Computed values

1. H-covered Si(001)-2×1, reaction Si3H8(g) + H* → Si2H5* + SiH4(g) (exchange with a surface group; the molecule's Si atom gives one of its own H atoms to the leaving group, and takes the surface's) at a surface Si atom, 2.36 nm² cell: ωB97M-V//r²SCAN+rVV10 (remark: not checked against measurements) activation barrier relative to the adsorbed state 1.65 eV, transition-state energy relative to the separated reactants 1.05 eV, reverse barrier height with respect to the products in their adsorbed state 1.74 eV, overall kinetic barrier for reaction and desorption (largest cumulative climb between any state and a later one) 1.65 eV
2. α-cristobalite SiO2(101) with 4.9 single silanols per nm², reaction O-Sn(NMe2)3* + OH → O-Sn(NMe2)2(NMeCH2)* + H2O (hydrogen abstraction by a radical; following O-H* + Sn(NMe2)4 → O-Sn(NMe2)3* + HNMe2; the grafted Sn is bonded to one O of the surface), 1.63 nm² cell: RPBE//r²SCAN+rVV10 (remark: not checked against measurements; depends on whether the radical takes a hydrogen bond; the surface has already gained unpaired spins) activation barrier relative to the adsorbed state 0.45 eV, overall kinetic barrier for reaction and desorption (largest cumulative climb between any state and a later one) 0.45 eV